We ran GGA-PBEsol on a C adatom on Al(110) (remark: the same calculation in r2SCAN+rVV10 missed its lab check on barriers) and found that its lowest hopping diffusion barrier is 0.565 eV and its second-lowest directional hopping barrier for surface diffusion is 0.729 eV.
When an O atom (neighbours Zn at 1.99 Å (which has 4 O), In at 2.09 Å (6 O), In at 2.11 Å (4 O), In at 2.22 Å (6 O); 3.51 Å from the defect) at an O vacancy (charge 0; the missing O was bonded to 3 In; nearest metals In at 1.7 Å, In at 2.1 Å, In at 3.4 Å, In at 3.6 Å and In at 3.8 Å) in a-InZnO (In:Zn = 2:1) is calculated with r²SCAN (remark: such values missed their lab check; a learned potential made the glass; it may ionize in a larger cell), the electric quadrupole coupling constant C_Q of the O-17 nucleus is 3.14 MHz and the EFG tensor asymmetry is 0.72.
When gaseous Cr(CO)5(PH3)⁺ (doublet, cation of: pentacarbonyl(phosphine)chromium) is calculated with ωB97X-D3(BJ), the length of the shortest bond between central Cr and ligand C is 1.968 Å, the longest center-to-ligand Cr–C distance is 1.991 Å, the interatomic distance d(Cr-P) is 2.394 Å, the smallest C–Cr–C valence angle is 85 °, the largest C–Cr–C bond angle is 178 ° and the θ_min(C–Cr–P) is 89 °.
When the aluminum–beryllium complex (Al_Si–Be_Si) in 4H-silicon carbide (4H polytype, charge 0, spin 1/2, on the hexagonal site of Si and the quasi-cubic site of Si, about Cs symmetry, nucleus: Be with 2 C at 1.74 to 1.80 Å, part of the defect, 2.08 Å from the atom with the most spin) is calculated with HSE06 (remark: the ground state is unsure; may be spin-contaminated), the smallest in absolute value of the three ⁹Be principal hyperfine couplings is 6.51 MHz, the principal ⁹Be hyperfine coupling of middle magnitude is 7.53 MHz and the principal ⁹Be hyperfine coupling largest in magnitude is 13 MHz.
We ran PBEsol on HSE06 geometries on the iron–hydrogen complex (Fe_Ga–Hᵢ) in β-gallium(III) oxide (C2/m) (charge 0, spin 2, on the Ga site with 6 O at a mean 2.00 Å, about C1 symmetry, nucleus: Ga with 4 O at 1.81 to 1.86 Å, 3.38 Å from the atom with the most spin) and found that its CQ(⁶⁹Ga) is 16.3 MHz and its spin density integrated over the atom's Voronoi cell is 0.007 electrons.
When an O atom (of a hydroxyl; neighbours In at 2.09 Å (which has 7 O), In at 2.19 Å (6 O), In at 2.36 Å (6 O); H at 1.006 Å; 1.01 Å from the defect) at interstitial H (charge +1; as a hydroxyl; nearest metals In at 2.3 Å, In at 2.5 Å, In at 2.8 Å, In at 2.8 Å and In at 2.8 Å) in a-InGaO (In:Ga = 2:1) is calculated with LAK ΔSCF on r²SCAN geometries (remark: a learned potential made the glass; without the cell's charged background, about 0.2 eV higher per unit of positive charge), the O 1s chemical shift in binding energy, referenced to the average of all O sites in the defect-free film is 0.93 eV.
When Cl loss from SiCl₄* to give SiCl₃* and Cl* on the Si-terminated (112) facet of tetragonal-phase MoSi₂ already carrying 6.5 Br adatoms per nm² (in-plane cell area 1.24 nm²) is calculated with harmonic transition-state theory on RPBE//rev-vdW-DF2 (remark: the layer has a lower arrangement that the search missed; the surface itself rearranges; the layer rearranges into a higher form than its reference, and a lower one may exist; may be too fast, as any rise to the separated fragments isn't counted), the base-10 logarithm of the reaction probability per incident gas molecule at 300 °C, if not blocked by the layer is -35.7.
We ran r²SCAN+rVV10 on a surface Ta atom (bonded to 10 Ta, and to 2 C of the adsorbate; 0.1 Å above the adsorbate-free surface's top heavy atom; one of 2 alike) beside intact adsorbed pyridine on bare Ta(110) surface (coverage 0.81 × 10¹⁴ cm⁻²) and found that its smallest bond length d(Ta–Ta) is 2.83 Å, its length of the longest tantalum–tantalum bond is 3.47 Å, its minimum Ta–C bond distance to the adsorbed species is 2.35 Å and its longest Ta–C bond length to the adsorbate is 2.37 Å.
When a Zn atom (bonded to 4 O; 2.52 Å from the defect) at interstitial H (charge +1; as a hydroxyl; nearest metals Zn at 2.5 Å, Ga at 2.7 Å, In at 2.8 Å, Zn at 3.0 Å and Zn at 3.1 Å) in a-InGaZnO (In:Ga:Zn = 1:3:6) is calculated with r²SCAN (remark: not checked against measurements; a learned potential made the glass; without the cell's charged background, about 0.2 eV higher per unit of positive charge; with the core hole its sign may differ), the initial-state zinc 1s core-electron binding energy minus its mean value in the film without defects is -0.05 eV and the ΔEB(Zn 1s, initial state) with respect to the same site in the defect-free cell is -0.03 eV.
When the chlorine–selenium complex (Cl_S–Se_S) in 2H-molybdenum disulphide (2H polytype, at the measured lattice, charge +1, atom: Mo with 4 S at 2.39 to 2.40 Å, 1 Cl at 2.46 Å and 1 Se at 2.52 Å, 2.5 Å from the defect) is calculated with r²SCAN ΔSCF (remark: such values missed their lab check, which had only other elements), the EB(Mo 3d) − EB(Mo 3d, perfect crystal) is 0.53 eV, the initial-state Mo 3d binding-energy shift with respect to the pristine crystal is 0.58 eV and the final-state contribution to the Mo 3d core-level shift relative to the perfect crystal is -0.05 eV.
When the vacancy–hydrogen complex (V_Y–Hᵢ) in cubic yttria (C1-symmetric defect with net charge -2) is calculated with HSE06 at r²SCAN's lattice, the length of the defect's H-O bond is 0.970 Å and the H···O distance from the defect H atom to the nearest acceptor it points toward is 2.304 Å.
We ran B3LYP-D4/C-PCM on the second transition state in the aqueous oxidation of the Si-Si bond of SiHF2-SiH3 (a cluster model of silicon) by H2O2 with F⁻ (3 further explicit waters, etchant at 1 mol/L, its parts already together, multistep oxidation; at this point: 3 H transfers) and found that its Si(central)–Si(leaving) bond length is 2.359 Å and its abs(ν_imag) is 602 cm⁻¹.
When manganese in an interstitial position (Mnᵢ) in α-aluminium fluoride is calculated with DD-RSH-CAM (remark: a lower state may be missing; this method missed its lab check on levels), the emission linewidth at room temperature for hole capture by the +1 charge state is 0.91 eV.
When a parallel-oriented WS₂ bilayer during a lateral shift of its top layer from AbA BcB to AbA CaC stacking (in-plane lattice strained -4% along both axes, site letters run upward, cations lowercase and anions uppercase) is calculated with optB86b-vdW (remark: not checked against measurements), the maximum interlayer shear stress is 438 MPa.
We ran DD-PBE0 on HSE06 geometries on molybdenum at the titanium position (Mo_Ti) in rutile (titania) (charge +1, spin 1/2, about Cs symmetry, nucleus: O with 2 Ti at 1.95 to 2.01 Å and 1 Mo at 1.98 Å, 1.98 Å from the atom with the most spin, mean of 2 alike) (remark: its structure isn't quite that of the measured centre) and found that its ¹⁷O Fermi contact term is 2.15 MHz, its ¹⁷O dipolar hyperfine coupling T (A∥ = a_iso + 2T) is -6.56 MHz, its ¹⁷O quadrupole coupling constant is -1.68 MHz and its spin density integrated over the atom's Voronoi cell is 0.041 electrons.
When F on O's site in amorphous In-Ga oxide (In:Ga = 3:1) (mean over sites) is calculated with HSE06 (relaxed in HSE06) (remark: a learned potential made the glass; not checked against measurements; a lower hop is often missed; one hop doesn't show how mobile it is), the lowest single-hop migration barrier of F, charge +1 is 1.73 eV.